- vacant oxygen site near the boundary between (001)-oriented SnO and its amorphous Al2O3 overlayer, 2.7 Å into the SnO from interface 1: TASK (remark: one site in one model; one charge is only metastable; includes a wider rearrangement of the stack; an unsure charge correction; the same calculation in HSE06 missed its lab check) (+2/+1) charge transition level above the VBM of SnO 0.79 eV, (+1/0) charge transition level above the VBM of SnO 2.41 eV